Cu3S8 (R-3), wavelength: 633, thickness: 200; PBEsol; least plasma energy over polarisations: 4.12 eV; ratio of the second-greatest to the greatest of the three principal plasma energies: 1; reflectance at 633 nm: 21 %; plasmonic quality −ε1/ε2 at 633 nm: 0.00; lightness L*: 47; redness a*: 12
MgZnGa (#129), wavelength: 633, thickness: 10; PBEsol; least plasma energy over polarisations: 4.89 eV; reflectance at 633 nm: 68 %; plasmonic quality −ε1/ε2 at 633 nm: 0.04; lightness L*: 88; redness a*: -1; yellowness b*: -6
Sc2TiN3 (P-3m1); r2SCAN; least plasma energy over polarisations: 2.97 eV; share of sunlight that a flat surface absorbs: 56 %; transmittance of daylight through a film 200 nm thick: 1 %; ratio of the second-greatest to the greatest of the three principal plasma energies: 1
Sr3MnN3 (P63/m), wavelength: 800, thickness: 10; r2SCAN; least plasma energy over polarisations: 0.42 eV; ratio of the second-greatest to the greatest of the three principal plasma energies: 0.15; width of the clear window above the lowest plasmon: 0.00 eV; reflectance at 800 nm: 26 %; plasmonic quality −ε1/ε2 at 800 nm: 0.00; lightness L*: 56
ordered YTe0.5Se1.5 (#44), wavelength: 633, thickness: 10; r2SCAN; least plasma energy over polarisations: 0.39 eV; width of the clear window above the lowest plasmon: 0.00 eV; reflectance at 633 nm: 38 %; plasmonic quality −ε1/ε2 at 633 nm: 0.00; lightness L*: 64; redness a*: 3
half-Heusler MgPdSb (F-43m), wavelength: 633, thickness: 10; PBEsol; least plasma energy over polarisations: 6.20 eV; ratio of the second-greatest to the greatest of the three principal plasma energies: 1; width of the clear window above the lowest plasmon: 0.00 eV; reflectance at 633 nm: 23 %; plasmonic quality −ε1/ε2 at 633 nm: 0.18; lightness L*: 51
Ca2HgN (R-3m); r2SCAN+rVV10; least plasma energy over polarisations: 1.15 eV; share of sunlight that a flat surface absorbs: 55 %; plasmonic quality −ε1/ε2 at 1550 nm: 2.64; reflectance at 1550 nm: 67 %; transmittance of daylight through a film 10 nm thick: 53 %; contrast of the reflectance between polarisations at 1550 nm: 69 points
Li5Al6H4 (#164), wavelength: 633, thickness: 10; r2SCAN+rVV10; least plasma energy over polarisations: 0.56 eV; reflectance at 633 nm: 86 %; plasmonic quality −ε1/ε2 at 633 nm: 0.43; lightness L*: 95; redness a*: -1; yellowness b*: 1
CaNi2Si2 (#139), wavelength: 633, thickness: 10; PBEsol; least plasma energy over polarisations: 5.41 eV; ratio of the second-greatest to the greatest of the three principal plasma energies: 1; reflectance at 633 nm: 51 %; plasmonic quality −ε1/ε2 at 633 nm: 0.28; lightness L*: 73; redness a*: 3
Y2BiI2 (#164); r2SCAN+rVV10; least plasma energy over polarisations: 0.74 eV; share of sunlight that a flat surface absorbs: 68 %; plasmonic quality −ε1/ε2 at 633 nm: 0.00; reflectance at 633 nm: 15 %
MgPd2Sn (#225); r2SCAN; least plasma energy over polarisations: 7.57 eV; share of sunlight that a flat surface absorbs: 29 %; plasmonic quality −ε1/ε2 at 633 nm: 2.34; reflectance at 633 nm: 74 %; transmittance of daylight through a film 10 nm thick: 74 %; contrast of the reflectance between polarisations at 633 nm: 0 points
Li2CdSb (#225); r2SCAN; least plasma energy over polarisations: 6.34 eV; share of sunlight that a flat surface absorbs: 41 %; plasmonic quality −ε1/ε2 at 300 nm: 0.42; reflectance at 300 nm: 51 %; transmittance of daylight through a film 10 nm thick: 16 %; contrast of the reflectance between polarisations at 300 nm: 0 points